## P in −3% strained Ge(001) in the presence of Se (Δμ = −0.35 eV)
LDA results
clearing potential Δμ$_{clear}$: -0.642 eV
averaged surface stress: 1.17 N/m
chemical-potential margin to the nearest phase boundary: 0.29 eV
seg. energy: -0.151 eV

## Sn in +4% strained Si(001) in the presence of Br (Δμ = −0.29 eV)
r2SCAN results
clearing potential Δμ$_{clear}$: -1.12 eV
chemical-potential margin to the nearest phase boundary: 0.78 eV
seg. energy: -0.156 eV